Calculated properties

SevenNet-0 (machine-learned potential) gives Y$_{10}$CP (R-3m) (1/1 superlattice) a shear modulus (Hill average) of 9.91 GPa, a Young's modulus (Hill average) of 27.87 GPa, an elastic constant C11 of 65.53 GPa, an elastic constant C12 of 42.84 GPa, an elastic constant C13 of 41.44 GPa and an elastic constant C33 of 60.79 GPa.
SevenNet-0 (machine-learned potential) predicts that Zr$_2$Hf$_2$C$_3$S (Cmmm) (1/1 superlattice) has a shear modulus (Hill average) of 123.2 GPa, a Young's modulus (Hill average) of 314.4 GPa, a highest zone-centre vibration of the computed cell of 566.2 cm⁻¹, a Poisson's ratio (Hill average) of 0.276, a longitudinal speed of sound in a polycrystal of 6.626 km/s and a transverse speed of sound in a polycrystal of 3.688 km/s.